Calculations on the reaction O-GaCl2* + H → O-GaCl* + HCl (ligand's removal by a hydrogen atom; following O-H* + GaCl3 → O-GaCl2* + HCl; the grafted Ga is bonded to one O and one OH of the surface) on α-cristobalite SiO2(101) with single silanols (one OH per surface Si) at 4.9 per nm² (surface supercell of 1.63 nm²) with RPBE//r2SCAN+rVV10 (remark: not checked against measurements) yield an activation energy from the adsorbed state of 0.16 eV, a ΔETS with reactants at infinite separation as reference of 0.22 eV, an Eb,rev referenced to the adsorbed products of 0.74 eV and an overall reaction barrier, maximum energy rise from any state to a subsequent state, including product desorption of 0.22 eV.